Computed values

* Na2S3 (#36): HSE06 calculated E_g 2.18 eV